the V2TaN(001) surface (C2/m) (t_film = 8.4 Å) was studied in DFT-PBEsol, where its surface energy equals 3.81 J/m^2. Within DFT-r2SCAN, ordered Ta0.25Nb0.75AsSe (C2) is found to have a density of states N(E) averaged over approximately EF ± 0.4 eV of 0.539 states/eV per atom. the ordered CdS0.2Te0.8(100) surface (I-4m2) (t_film = 6.8 Å) was studied in DFT-HSE06, where its mean nearest-neighbor separation equals 2.709 Å, its film thickness t from the outermost nuclear positions equals 5.056 Å and its minimum distance between any two atoms equals 2.512 Å. Within DFT-HSE06, the GaTi4C2S(11-20) surface (P-6m2) (t_film = 6.2 Å) (remark: doubtful: it includes the strain energy of another functional's geometry) is found to have a surface energy of 2.46 J/m^2. Ge3Si2C (I-4m2) was studied in HISS, where its density of states N(E) averaged over approximately EF ± 0.4 eV equals 0.008 states/eV per atom. Hf substituting for Zr in ZrTa3Nb4 (P4/mmm) (1 in 4) was studied in HISS, where its density of states N(E) averaged over approximately EF ± 0.4 eV equals 1.164 states/eV per atom. Within DFT-PBEsol, the FeCa4O5(001) surface (I4/m) (t_film = 9.4 Å) is found to have a magnetic moment of 0.40 μB per atom. the CuNiSb2(11-20) surface (P-3m1) (t_film = 14.2 Å) was studied in DFT (LDA), where its calculated band gap equals 0.00 eV. Neutral Kr at an interstitial site in NaGeP (P3m1) (72-atom supercell, referenced to the pure elements) was studied in DFT-r2SCAN, where its energy of formation equals 2.77 eV. TlCu3Se2 (C2/m) was studied in r2SCAN+SOC (remark: doubtful: it includes the strain energy of another functional's geometry), where its formation energy from the elements equals -0.21 eV/atom. Within vdW-DF3-opt1, Sn substituting for C in Si3CGe2 (C2221) (1 in 4) (remark: doubtful: it includes the strain energy of another functional's geometry) is found to have an energy of substitution of 1.37 eV. ferroelectric alpha-ZnK2Br4 (P21) was studied in DFT-PBEsol, where its calculated largest Eg near the Fermi energy equals 3.697 eV and its calculated E_gap (HOMO-LUMO) equals 3.697 eV. InPdRhY (F-43m) was studied in DFT-r2SCAN, where its formation energy from the elements equals -0.81 eV/atom. Within DFT-HSE06, a neutral Cu vacancy (next to 10 Cu and 2 Si) in Cu5Si (P-62m) (36-atom supercell, Si-rich conditions) (remark: doubtful: it includes the strain energy of another functional's geometry) is found to have an energy of formation of 0.68 eV. Ag2TeI6 (P-31m) was studied in DFT-r2SCAN (remark: doubtful), where its electron effective mass equals 0.66 m0. ZrTeS2 (Pm) was studied in LAK, where its calculated band gap equals 0.00 eV. A (11-20) film of AuLaGe (around 9 Å in thickness, indices relative to the ordered structure's axes) was studied in DFT-PBEsol, where its length of lattice vector a equals 4.116 Å, its cell length b equals 7.658 Å, its mean nearest-neighbor separation equals 2.718 Å and its vertical height h between the lowest and highest atoms equals 7.057 Å. Au on the Se site (site 1 of 2) in ε-InSe (P-6m2) (substituted fraction x = 1/16) was studied in r2SCAN+D3(BJ), where its energy of substitution equals 2.47 eV. Within DFT-HSE06, the InNbTi2(110) surface (Fm-3m) (t_film = 9.2 Å) is found to have an electron work function of 4.33 eV. SnFe2Sr3O9 (P-3) was studied in r2SCAN+rVV10, where its density of states N(E) averaged over approximately EF ± 0.4 eV equals 0.085 states/eV per atom, its spin polarisation of the electronic states near the Fermi level equals 81.12 % and its maximum atom-resolved spin moment equals 3.366 Bohr magnetons. Ge on the In site in InPdTiMg (P4mm) (substituted fraction x = 1/8) was studied in DFT-r2SCAN, where its length of lattice vector a equals 3.094 Å, its c lattice constant equals 7.508 Å, its average distance from the dopant site to its 12 nearest neighbors equals 3.043 Å and its ΔV/V (per-atom volumes) equals -1.089 %. Within DFT-HSE06, Sn2SiTe3S (Cm) is found to have a formation energy from the elements of -0.22 eV/atom. the Ru4Zr3Sc(10-10) surface (R-3m) (t_film = 5.3 Å) was studied in DFT-HSE06, where its density of states N(E) averaged over approximately EF ± 0.2 eV equals 0.664 states/eV per atom. the ordered Ge0.5Si0.5O2(010) surface (Cmmm) (t_film = 6.1 Å) was studied in DFT (LDA), where its electron affinity equals 5.55 eV. the Pt3Ru2(10-11) surface (R-3m) (t_film = 7.0 Å) was studied in DFT-PBEsol, where its electron work function equals 5.32 eV. The (10-10) surface of La2RuIr3 (P63/mmc) (14.1 Å film) was studied in BLYP, where its density of states N(E) averaged over approximately EF ± 0.2 eV equals 0.843 states/eV per atom. Within DFT-r2SCAN, Mn on the Si site (next to 2 Si and 6 Zr) in C49 ZrSi2 (substituted fraction x = 1/36) is found to have an energy of substitution of 0.89 eV. Within DFT-HSE06, the (100) surface of InAl2NP2 (Imm2) (9.4 Å film) is found to have a surface energy of 0.96 J/m^2. the NaCsPo(100) surface (P4/nmm) (t_film = 13.4 Å) was studied in DFT (LDA), where its calculated band gap equals 1.34 eV. Within PET-OMat-S (machine-learned potential), Cd3S2Te (P3m1) is found to have a volume of 29.3 Å3/atom. Within MEAM (force field), the (001) surface of Fe4Co (Fmmm) (9.9 Å film) is found to have a surface energy of 2.37 J/m^2. Pt on the Fe site in Al7Co2Fe2 (C2/m) (substituted fraction x = 1/6) was studied in DFT-HSE06 (remark: doubtful: the run may have ended in a false, metastable or unconverged electronic or spin state), where its density of states N(E) averaged over approximately EF ± 0.4 eV equals 0.190 states/eV per atom, its spin polarisation of the electronic states near the Fermi level equals 3.50 %, its M_tot per cell equals 13.02 Bohr magnetons and its maximum atom-resolved spin moment equals 2.384 Bohr magnetons.